Relaxed structures from a DFT study of an adatom of Ni on free-standing monolayer MoS2 (2H) under 4% biaxial tension

They can include metastable forms and reference structures, such as a clean host or a free molecule. Learned potentials proposed many of the starting structures, and made any amorphous part.

A slab (Mo36NiS72, charge -2, net moment 2 μB), relaxed in r2SCAN+rVV10:
109
Lattice="19.7951 0 0 -9.8976 17.1431 0 0 0 19" pbc="T T F"
S 6.6 1.902 7.732
S 9.897 1.902 7.732
S 4.949 4.762 7.733
S 8.249 4.762 7.726
S 11.548 4.762 7.733
S -3.297 7.618 7.744
S -0.001 7.618 7.744
S 3.298 7.621 7.732
S 6.599 7.619 7.726
S 9.898 7.619 7.726
S 13.199 7.622 7.732
S -4.947 10.477 7.734
S -1.649 10.477 7.736
S 1.648 10.477 7.734
S 4.946 10.477 7.733
S 8.248 10.477 7.733
S 11.55 10.477 7.732
S -6.598 13.336 7.744
S -3.298 13.333 7.736
S 0.001 13.333 7.736
S 3.3 13.336 7.745
S -4.95 16.19 7.744
S -1.649 16.189 7.734
S 1.653 16.19 7.744
S -0.01 1.899 7.848
S 3.3 1.902 7.757
S 13.197 1.902 7.756
S 16.507 1.899 7.848
S -1.649 4.76 7.776
S 1.648 4.763 7.757
S 14.849 4.764 7.756
S 6.596 13.335 7.757
S 9.901 13.335 7.757
S -8.249 16.192 7.777
S 4.951 16.192 7.777
S 8.249 16.203 7.848
Mo 6.604 -0.002 9.249
Mo 8.249 2.858 9.242
Mo 6.602 5.716 9.24
Mo 9.895 5.716 9.24
Mo -4.949 8.576 9.249
Mo 1.651 8.576 9.249
Mo 4.95 8.571 9.242
Mo 8.248 8.568 9.24
Mo 11.547 8.571 9.242
Mo -6.594 11.426 9.249
Mo -3.298 11.429 9.248
Mo 0 11.429 9.248
Mo 3.296 11.426 9.25
Mo -1.649 14.285 9.248
Mo -0.004 17.141 9.25
Mo -1.649 2.909 9.346
Mo 1.682 2.875 9.281
Mo 4.962 2.86 9.252
Mo 11.535 2.859 9.252
Mo 14.815 2.876 9.281
Mo -3.301 5.729 9.274
Mo 0.003 5.729 9.274
Mo 3.308 5.724 9.252
Mo 13.189 5.724 9.252
Mo -1.649 8.578 9.254
Mo 6.595 11.417 9.252
Mo 9.902 11.417 9.252
Mo 8.248 14.249 9.281
Mo -8.235 14.277 9.274
Mo -4.942 14.282 9.254
Mo 1.645 14.283 9.254
Mo 4.938 14.277 9.274
Mo -9.852 17.118 9.347
Mo -6.583 17.138 9.274
Mo 3.286 17.138 9.274
Mo 6.556 17.118 9.347
S 3.34 1.91 10.78
S 6.61 1.906 10.76
S 9.888 1.906 10.76
S 13.158 1.91 10.779
S -1.649 4.816 10.814
S 1.673 4.793 10.779
S 4.961 4.769 10.76
S 8.249 4.764 10.753
S 11.536 4.768 10.76
S 14.823 4.794 10.779
S -3.303 7.639 10.772
S 0.005 7.639 10.772
S 3.306 7.628 10.76
S 6.601 7.618 10.753
S 9.896 7.618 10.753
S 13.191 7.628 10.76
S -4.947 10.477 10.762
S -1.649 10.482 10.764
S 1.648 10.477 10.762
S 4.945 10.467 10.76
S 8.248 10.463 10.76
S 11.552 10.466 10.76
S -6.582 13.32 10.772
S -3.294 13.33 10.764
S -0.004 13.33 10.764
S 3.284 13.32 10.772
S 6.583 13.297 10.78
S 9.914 13.297 10.779
S -8.201 16.164 10.814
S -4.928 16.184 10.772
S -1.649 16.189 10.762
S 1.631 16.184 10.772
S 4.904 16.164 10.814
S 0.116 1.97 10.906
S 16.382 1.972 10.906
S 8.249 16.059 10.906
Ni 18.146 0.952 11.274

A slab (Mo36NiS72, charge +2), relaxed in HSE06:
109
Lattice="19.6581 0 0 -9.829 17.0244 0 0 0 19" pbc="T T F"
S 0 1.901 7.529
S 3.282 1.895 7.509
S 6.556 1.895 7.492
S 9.829 1.895 7.485
S 13.102 1.895 7.492
S 16.376 1.895 7.509
S -1.644 4.738 7.5
S 1.643 4.738 7.5
S 4.919 4.731 7.492
S 8.193 4.73 7.485
S 11.465 4.73 7.486
S 14.738 4.73 7.492
S -3.279 7.57 7.485
S 0 7.571 7.485
S 3.278 7.57 7.485
S 6.555 7.565 7.485
S 9.829 7.564 7.485
S 13.102 7.565 7.485
S -4.913 10.4 7.485
S -1.638 10.404 7.481
S 1.637 10.404 7.481
S 4.912 10.4 7.485
S 8.192 10.399 7.492
S 11.466 10.399 7.492
S -6.548 13.232 7.5
S -3.273 13.239 7.485
S 0 13.241 7.481
S 3.272 13.239 7.485
S 6.547 13.232 7.5
S 9.829 13.235 7.509
S -8.183 16.074 7.529
S -4.905 16.079 7.5
S -1.634 16.079 7.485
S 1.633 16.079 7.485
S 4.904 16.079 7.5
S 8.183 16.074 7.529
Mo 0 0 9.026
Mo 3.3 0.002 9.018
Mo 6.565 0.001 8.999
Mo 9.829 0.001 8.994
Mo 13.092 0.001 8.999
Mo 16.358 0.002 9.018
Mo 4.92 2.841 9.007
Mo 8.194 2.84 8.997
Mo 11.463 2.84 8.997
Mo 14.737 2.841 9.007
Mo -1.651 2.857 9.018
Mo 1.651 2.857 9.018
Mo -3.284 5.686 8.999
Mo 0 5.687 9.002
Mo 3.283 5.686 8.999
Mo 6.557 5.677 8.997
Mo 9.829 5.675 8.996
Mo 13.101 5.677 8.997
Mo -4.915 8.512 8.994
Mo -1.639 8.517 8.993
Mo 1.638 8.517 8.993
Mo 4.915 8.512 8.994
Mo 8.191 8.508 8.997
Mo 11.467 8.508 8.997
Mo -6.547 11.338 8.999
Mo -3.273 11.347 8.993
Mo 0 11.35 8.991
Mo 3.272 11.347 8.993
Mo 6.546 11.338 8.999
Mo 9.829 11.343 9.007
Mo -8.181 14.166 9.018
Mo -4.904 14.181 9.002
Mo -1.635 14.185 8.993
Mo 1.634 14.185 8.993
Mo 4.903 14.181 9.002
Mo 8.18 14.166 9.018
S 0 1.943 10.535
S 3.294 1.902 10.517
S 6.566 1.894 10.509
S 9.829 1.893 10.506
S 13.092 1.894 10.509
S 16.364 1.902 10.517
S 4.923 4.74 10.509
S 8.194 4.731 10.506
S 11.464 4.731 10.506
S 14.735 4.74 10.509
S -1.649 4.759 10.51
S 1.648 4.759 10.51
S -3.279 7.577 10.505
S 0 7.581 10.506
S 3.278 7.577 10.505
S 6.553 7.566 10.506
S 9.829 7.563 10.506
S 13.104 7.566 10.506
S -4.907 10.397 10.505
S -1.636 10.405 10.502
S 1.635 10.405 10.502
S 4.907 10.397 10.505
S 8.186 10.391 10.509
S 11.471 10.391 10.509
S -6.532 13.218 10.51
S -3.264 13.234 10.506
S 0 13.239 10.502
S 3.264 13.234 10.506
S 6.531 13.218 10.51
S 9.829 13.221 10.517
S -8.147 16.053 10.535
S -4.884 16.072 10.51
S -1.629 16.076 10.505
S 1.628 16.076 10.505
S 4.883 16.072 10.51
S 8.146 16.053 10.535
Ni -0.001 0 11.519

A slab (Mo36NiS72, charge +2, net moment 2 μB), relaxed in HSE06:
109
Lattice="19.6581 0 0 -9.829 17.0244 0 0 0 19" pbc="T T F"
S -0.001 1.892 7.418
S 3.277 1.892 7.4
S 6.55 1.894 7.382
S 9.827 1.894 7.375
S 13.103 1.894 7.381
S 16.373 1.893 7.393
S -1.645 4.726 7.381
S 1.643 4.722 7.387
S 4.916 4.725 7.381
S 8.189 4.727 7.374
S 11.464 4.728 7.373
S 14.738 4.727 7.377
S -3.28 7.565 7.37
S 0.001 7.561 7.374
S 3.28 7.564 7.374
S 6.554 7.562 7.374
S 9.827 7.563 7.372
S 13.101 7.564 7.37
S -4.917 10.402 7.37
S -1.638 10.404 7.37
S 1.643 10.405 7.372
S 4.919 10.404 7.375
S 8.192 10.4 7.379
S 11.463 10.399 7.376
S -6.557 13.237 7.382
S -3.281 13.245 7.375
S 0.003 13.245 7.373
S 3.287 13.248 7.38
S 6.564 13.243 7.392
S 9.826 13.232 7.392
S -8.191 16.078 7.419
S -4.918 16.086 7.389
S -1.639 16.082 7.375
S 1.641 16.083 7.377
S 4.922 16.088 7.394
S 8.196 16.081 7.425
Mo 0.005 0.003 8.912
Mo 3.29 0.007 8.917
Mo 6.558 0.002 8.89
Mo 9.829 0.003 8.883
Mo 13.101 0.004 8.892
Mo 16.37 0.02 8.918
Mo 1.652 2.846 8.916
Mo 4.919 2.84 8.9
Mo 8.191 2.839 8.886
Mo 11.463 2.84 8.885
Mo 14.733 2.843 8.896
Mo 17.996 2.85 8.905
Mo -0.001 5.674 8.889
Mo 3.281 5.678 8.889
Mo 6.555 5.674 8.885
Mo 9.827 5.673 8.881
Mo 13.1 5.676 8.882
Mo 16.374 5.68 8.884
Mo -1.64 8.512 8.878
Mo 1.64 8.512 8.88
Mo 4.917 8.51 8.882
Mo 8.191 8.506 8.883
Mo 11.465 8.507 8.881
Mo 14.74 8.51 8.878
Mo -3.278 11.348 8.878
Mo 6.554 11.343 8.89
Mo 9.829 11.337 8.895
Mo 13.106 11.341 8.884
Mo 0.001 11.35 8.878
Mo 3.28 11.35 8.883
Mo -4.916 14.186 8.89
Mo -1.637 14.189 8.881
Mo 1.64 14.19 8.883
Mo 4.92 14.19 8.897
Mo 8.202 14.166 8.916
Mo 11.466 14.16 8.906
S 3.292 1.901 10.418
S 6.563 1.893 10.401
S 9.828 1.894 10.393
S 13.093 1.897 10.4
S 16.36 1.913 10.416
S -0.017 1.951 10.438
S -1.652 4.75 10.399
S 1.646 4.75 10.404
S 4.921 4.737 10.4
S 8.193 4.73 10.393
S 11.463 4.731 10.391
S 14.733 4.74 10.396
S -3.281 7.572 10.388
S -0.001 7.571 10.389
S 3.279 7.572 10.391
S 6.554 7.564 10.392
S 9.829 7.561 10.391
S 13.103 7.565 10.389
S -4.912 10.397 10.388
S -1.638 10.403 10.385
S 1.639 10.404 10.387
S 4.913 10.398 10.393
S 8.189 10.389 10.398
S 11.471 10.389 10.395
S -6.542 13.219 10.4
S -3.273 13.238 10.39
S 0.001 13.241 10.388
S 3.276 13.24 10.394
S 6.548 13.223 10.407
S 9.835 13.211 10.414
S -8.15 16.035 10.439
S -4.893 16.075 10.405
S -1.632 16.078 10.393
S 1.633 16.08 10.394
S 4.897 16.082 10.408
S 8.164 16.06 10.443
Ni 0.035 0.025 11.63

A slab (Mo36NiS72, charge +1, net moment 1 μB), relaxed in HSE06:
109
Lattice="19.6581 0 0 -9.829 17.0244 0 0 0 19" pbc="T T F"
S 0.001 1.895 7.42
S 3.288 1.895 7.398
S 6.557 1.894 7.388
S 9.831 1.893 7.383
S 13.107 1.894 7.39
S 16.378 1.894 7.405
S -1.643 4.725 7.395
S 1.645 4.729 7.39
S 4.921 4.729 7.386
S 8.195 4.729 7.382
S 11.469 4.728 7.384
S 14.742 4.727 7.39
S -3.278 7.566 7.383
S 0 7.563 7.383
S 3.279 7.567 7.38
S 6.557 7.564 7.38
S 9.831 7.563 7.382
S 13.105 7.563 7.383
S -4.917 10.403 7.384
S -1.641 10.405 7.381
S 1.638 10.404 7.379
S 4.915 10.401 7.379
S 8.194 10.398 7.386
S 11.467 10.398 7.388
S -6.562 13.241 7.399
S -3.284 13.246 7.387
S -0.002 13.243 7.381
S 3.279 13.243 7.383
S 6.556 13.235 7.39
S 9.832 13.23 7.398
S -8.193 16.08 7.425
S -4.919 16.087 7.398
S -1.639 16.081 7.384
S 1.638 16.081 7.383
S 4.916 16.085 7.395
S 8.189 16.076 7.42
Mo 3.289 0.02 8.922
Mo 6.559 0.003 8.9
Mo 9.829 0.001 8.894
Mo 13.1 0.001 8.899
Mo 16.367 0.007 8.922
Mo 19.653 0.003 8.91
Mo 1.663 2.849 8.912
Mo 4.926 2.844 8.905
Mo 8.196 2.84 8.895
Mo 11.466 2.839 8.897
Mo 14.738 2.841 8.909
Mo 18.006 2.846 8.922
Mo -3.28 5.679 8.9
Mo 0.001 5.675 8.899
Mo 3.284 5.681 8.895
Mo 6.558 5.676 8.893
Mo 9.831 5.674 8.894
Mo 13.104 5.675 8.897
Mo -4.915 8.511 8.894
Mo -1.639 8.513 8.892
Mo 1.64 8.513 8.89
Mo 4.917 8.511 8.89
Mo 8.193 8.507 8.893
Mo 11.468 8.507 8.895
Mo -3.278 11.35 8.893
Mo 3.277 11.348 8.89
Mo 6.551 11.34 8.895
Mo 9.829 11.337 8.905
Mo 13.106 11.343 8.9
Mo -0.001 11.35 8.889
Mo -4.919 14.19 8.904
Mo -1.639 14.189 8.893
Mo 1.637 14.188 8.892
Mo 4.915 14.185 8.899
Mo 8.193 14.16 8.912
Mo 11.457 14.166 8.922
S 0.015 1.948 10.443
S 3.299 1.911 10.423
S 6.567 1.896 10.411
S 9.831 1.892 10.406
S 13.095 1.893 10.412
S 16.366 1.901 10.426
S -1.645 4.749 10.415
S 1.652 4.749 10.41
S 4.925 4.74 10.408
S 8.195 4.731 10.405
S 11.466 4.73 10.407
S 14.737 4.737 10.412
S -3.277 7.573 10.405
S 0.001 7.571 10.403
S 3.28 7.573 10.402
S 6.554 7.566 10.403
S 9.83 7.562 10.405
S 13.106 7.565 10.406
S -4.911 10.399 10.406
S -1.638 10.405 10.401
S 1.638 10.404 10.399
S 4.911 10.398 10.402
S 8.187 10.39 10.408
S 11.471 10.39 10.411
S -6.547 13.224 10.416
S -3.275 13.24 10.406
S -0.001 13.24 10.401
S 3.273 13.238 10.403
S 6.542 13.22 10.41
S 9.824 13.212 10.423
S 8.15 16.037 10.443
S -8.162 16.062 10.446
S -4.896 16.082 10.416
S -1.632 16.078 10.406
S 1.632 16.077 10.405
S 4.894 16.075 10.414
Ni 19.623 0.02 11.621

A slab (Mo36NiS72, charge +1, net moment 1 μB), relaxed in rev-vdW-DF2:
109
Lattice="19.7809 0 0 -9.8905 17.1308 0 0 0 19" pbc="T T F"
S 0.002 1.914 7.503
S 3.305 1.906 7.494
S 6.598 1.906 7.487
S 9.892 1.905 7.484
S 13.187 1.906 7.488
S 16.479 1.907 7.496
S -1.652 4.765 7.488
S 1.653 4.764 7.487
S 4.95 4.759 7.486
S 8.244 4.759 7.484
S 11.538 4.759 7.484
S 14.832 4.76 7.487
S -3.299 7.617 7.482
S 0 7.616 7.481
S 3.298 7.616 7.482
S 6.595 7.613 7.483
S 9.89 7.612 7.485
S 13.185 7.613 7.484
S -4.945 10.467 7.483
S -1.648 10.47 7.481
S 1.648 10.47 7.481
S 4.943 10.467 7.484
S 8.242 10.465 7.489
S 11.537 10.465 7.489
S -6.59 13.317 7.491
S -3.295 13.324 7.484
S 0.001 13.324 7.482
S 3.296 13.324 7.485
S 6.59 13.317 7.491
S 9.89 13.316 7.497
S -8.232 16.173 7.504
S -4.936 16.179 7.49
S -1.644 16.179 7.484
S 1.647 16.179 7.484
S 4.94 16.179 7.491
S 8.234 16.173 7.506
Mo 0.002 0 8.991
Mo 3.316 0.006 9.023
Mo 6.603 0 9.014
Mo 9.892 0.001 9.012
Mo 13.181 0 9.015
Mo 16.468 0.006 9.024
Mo 1.664 2.868 9.021
Mo 4.953 2.858 9.019
Mo 8.246 2.857 9.013
Mo 11.538 2.857 9.014
Mo 14.831 2.859 9.02
Mo 18.121 2.868 9.022
Mo -3.301 5.718 9.013
Mo 0 5.716 9.013
Mo 3.301 5.717 9.012
Mo 6.597 5.711 9.012
Mo 9.891 5.71 9.013
Mo 13.185 5.712 9.013
Mo -4.946 8.566 9.011
Mo -1.649 8.568 9.009
Mo 1.649 8.568 9.009
Mo 4.945 8.565 9.011
Mo 8.242 8.562 9.014
Mo 11.538 8.562 9.014
Mo -6.59 11.413 9.015
Mo -3.295 11.42 9.011
Mo 0 11.421 9.01
Mo 3.295 11.419 9.011
Mo 6.589 11.413 9.015
Mo 9.89 11.413 9.021
Mo -4.94 14.273 9.016
Mo -1.645 14.275 9.011
Mo 1.647 14.275 9.012
Mo 4.941 14.273 9.017
Mo 8.238 14.257 9.025
Mo 11.544 14.257 9.024
S 3.309 1.91 10.546
S 6.603 1.905 10.542
S 9.892 1.904 10.541
S 13.181 1.905 10.543
S 16.476 1.911 10.547
S -1.654 4.776 10.541
S 1.655 4.775 10.54
S 4.95 4.765 10.541
S 8.244 4.76 10.541
S 11.538 4.76 10.542
S 14.831 4.766 10.542
S -3.298 7.62 10.539
S 0 7.62 10.538
S 3.297 7.619 10.539
S 6.593 7.613 10.541
S 9.89 7.611 10.542
S 13.187 7.614 10.541
S -4.941 10.465 10.541
S -1.647 10.47 10.538
S 1.647 10.469 10.539
S 4.94 10.464 10.541
S 8.238 10.46 10.544
S 11.542 10.461 10.544
S -6.582 13.31 10.544
S -3.29 13.321 10.541
S 0.001 13.322 10.54
S 3.292 13.321 10.542
S 6.583 13.31 10.544
S 9.891 13.311 10.548
S -4.926 16.177 10.543
S -1.641 16.178 10.541
S 1.644 16.178 10.541
S 4.93 16.177 10.544
S 0.002 1.944 10.578
S -8.206 16.159 10.579
S 8.21 16.159 10.58
Ni 0.001 0.001 11.519

A slab (Mo36NiS72), relaxed in rev-vdW-DF2:
109
Lattice="19.7809 0 0 -9.8905 17.1308 0 0 0 19" pbc="T T F"
S 0 1.909 7.51
S 3.302 1.907 7.503
S 6.594 1.905 7.497
S 9.89 1.904 7.494
S 13.187 1.905 7.497
S 16.479 1.907 7.503
S -1.65 4.76 7.497
S 1.65 4.761 7.497
S 4.946 4.758 7.498
S 8.242 4.759 7.495
S 11.538 4.759 7.495
S 14.835 4.758 7.497
S -3.297 7.615 7.493
S 0 7.613 7.494
S 3.297 7.615 7.493
S 6.594 7.613 7.495
S 9.89 7.613 7.495
S 13.187 7.613 7.494
S -4.944 10.468 7.492
S -1.648 10.469 7.491
S 1.649 10.469 7.492
S 4.944 10.468 7.493
S 8.243 10.468 7.497
S 11.538 10.468 7.497
S -6.593 13.321 7.496
S -3.297 13.324 7.493
S 0 13.323 7.491
S 3.298 13.324 7.494
S 6.593 13.321 7.496
S 9.89 13.317 7.502
S -8.237 16.176 7.509
S -4.942 16.18 7.496
S -1.647 16.179 7.492
S 1.647 16.179 7.492
S 4.942 16.18 7.496
S 8.237 16.176 7.509
Mo 0 0 8.999
Mo 3.312 0.008 9.031
Mo 6.599 -0.001 9.023
Mo 9.891 -0.001 9.021
Mo 13.182 -0.001 9.023
Mo 16.469 0.008 9.032
Mo 1.663 2.864 9.033
Mo 4.95 2.858 9.03
Mo 8.243 2.856 9.023
Mo 11.537 2.856 9.023
Mo 14.831 2.858 9.03
Mo 18.118 2.864 9.033
Mo -3.298 5.715 9.024
Mo 0 5.712 9.026
Mo 3.298 5.715 9.025
Mo 6.595 5.711 9.024
Mo 9.89 5.71 9.023
Mo 13.186 5.711 9.024
Mo -4.944 8.565 9.022
Mo -1.648 8.567 9.021
Mo 1.649 8.567 9.022
Mo 4.945 8.566 9.022
Mo 8.242 8.564 9.024
Mo 11.539 8.564 9.024
Mo -6.59 11.417 9.023
Mo -3.295 11.42 9.02
Mo 0 11.42 9.02
Mo 3.296 11.42 9.021
Mo 6.59 11.417 9.024
Mo 9.891 11.415 9.03
Mo -4.943 14.274 9.024
Mo -1.647 14.275 9.02
Mo 1.647 14.275 9.021
Mo 4.944 14.275 9.025
Mo 8.242 14.258 9.032
Mo 11.539 14.258 9.031
S -1.647 10.47 10.549
S 1.647 10.47 10.55
S -3.294 13.322 10.55
S 0 13.323 10.549
S 0 1.943 10.603
S 3.305 1.907 10.56
S 6.599 1.903 10.554
S 9.89 1.902 10.551
S 13.181 1.903 10.554
S 16.476 1.908 10.56
S -1.653 4.769 10.556
S 1.653 4.769 10.556
S 4.948 4.763 10.554
S 8.243 4.759 10.552
S 11.538 4.759 10.552
S 14.833 4.763 10.554
S -3.297 7.618 10.551
S 0 7.617 10.551
S 3.297 7.618 10.552
S 6.593 7.614 10.552
S 9.891 7.613 10.552
S 13.188 7.614 10.551
S -4.941 10.467 10.551
S 4.942 10.467 10.551
S 8.239 10.464 10.554
S 11.542 10.464 10.554
S -6.586 13.315 10.554
S 3.294 13.322 10.55
S 6.587 13.315 10.555
S 9.891 13.315 10.559
S -8.206 16.158 10.602
S -4.934 16.177 10.554
S -1.645 16.177 10.55
S 1.645 16.177 10.551
S 4.934 16.178 10.555
S 8.206 16.158 10.603
Ni -9.891 17.129 11.509
